DFT results

At the PET-MAD-S 1.6 (machine-learned potential) level, a Ga substitutional on Al (8-fold site) in Pd5Al3 [Pbam] (substitution level 1/12) shows a substitution energy E_sub of 0.6 eV.